Computed values

ordered In0.5Ga0.5As [Amm2, orthorhombic] | optB88-vdW | density of states within about 0.4 eV of the Fermi level: 0.337 states/eV per atom
TaNbMoCr [F-43m] | r²SCAN | density of states within about 0.4 eV of the Fermi level: 0.933 states/eV per atom
Mo4TaS6Se4 [Cm, monoclinic], selenium-site iodine (ISe) (site 2 of 4), 1 in 8 | PET-OMat-S (machine-learned potential) (remark: doubtful: it includes the strain energy of another functional's geometry) | substitution energy: 1.0 eV
AlFrGe [P4/nmm, tetragonal], germanium-site silicon (SiGe), 1 in 8 | r²SCAN-L (remark: doubtful: it includes the strain energy of another functional's geometry) | substitution energy: 0.4 eV